First-principles data

Compound & Space group & System & Theory & Nearest H–Nb separation [angstrom] & Nearest H–N separation [angstrom] \\
\hline
niobium subnitride & P$\bar{3}$1m, No. 162 & H at an interstitial site, another low-energy site, H with 6 Nb and 2 N neighbors, 2.17 Å from the nearest ideal Nb lattice position & r2SCAN meta-GGA & 2.18 & 2.53 \\